Simulation summary

Ti2InN(0001) on an Al5C3N(0001) substrate by r²SCAN+rVV10 (remark: this method failed a lab check: work of separation) => W_sep 2.09 J m-2
I41/amd TiO2(112) on Fd-3m La2Sn2O7(100) by r²SCAN+rVV10 => W_sep 1.46 J m-2, minimum interfacial distance 1.87 Å, interface dipole potential 1.16 eV
molybdenum trioxide (100) on a magnesium oxide (100) substrate by r²SCAN+rVV10 => W_sep 0.36 J m-2, minimum interfacial distance 2.38 Å, interface dipole potential 1.68 eV
manganese(II) fluoride (100) on a strontium titanate (110) substrate by r²SCAN+rVV10 => W_sep 1.59 J m-2, minimum interfacial distance 1.92 Å, interface dipole potential 0.37 eV
barium germanate (001) on a strontium oxide (100) substrate by r²SCAN+rVV10 => W_sep 0.58 J m-2, minimum interfacial distance 2.57 Å, interface dipole potential -0.11 eV
scandium trialuminide (110) on a c-BN(110) substrate by r²SCAN+rVV10 (remark: this method failed a lab check: work of separation) => W_sep 1.34 J m-2
platinum dioxide (100) on a Ca4Bi2O(001) substrate by r²SCAN+rVV10 => W_sep 2.55 J m-2, minimum interfacial distance 2.08 Å, interface dipole potential 3.05 eV
ruthenium(0001) on β-YF3-structured yttrium fluoride (010) by r²SCAN+rVV10 (remark: this method failed a lab check: a work of adhesion's change between two substrates) => W_sep 0.46 J m-2, work of adhesion (capped at twice the metal surface energy) 0.46 J m-2, wetting angle θ 149 °
P4/nmm LaOF(001) on Fdd2 PtF4(100) by r²SCAN+rVV10 => W_sep 1.52 J m-2, minimum interfacial distance 1.97 Å, interface dipole potential -3.91 eV
potassium(100) on a magnesium oxide (100) substrate by r²SCAN+rVV10 (remark: this method failed a lab check: work of separation) => W_sep 0.20 J m-2
ytterbium disilicide (11-20) on a boron phosphate (100) substrate by r²SCAN+rVV10 (remark: this method failed a lab check: work of separation) => W_sep 0.49 J m-2
niobium-tin(100) on a Bi2MoO6(100) substrate by r²SCAN+rVV10 (remark: this method failed a lab check: work of separation) => W_sep 2.76 J m-2
dimolybdenum carbide (010) on a magnesium titanate (10-14) substrate by r²SCAN+rVV10 (remark: this method failed a lab check: work of separation) => W_sep 1.75 J m-2
Ta2GaC(0001) on a tungsten diphosphide (010) substrate by r²SCAN+rVV10 => W_sep 3.40 J m-2, minimum interfacial distance 2.36 Å, work function difference (film minus the substrate) 0.13 eV
arsenic triselenide (010) on a beryllium sulfide (110) substrate by r²SCAN+rVV10 => W_sep 0.24 J m-2, minimum interfacial distance 3.23 Å, interface dipole potential -0.10 eV
RbHgF3(100) on a cesium zirconium chloride (100) substrate by r²SCAN+rVV10 => W_sep 0.42 J m-2, minimum interfacial distance 2.49 Å, interface dipole potential 0.87 eV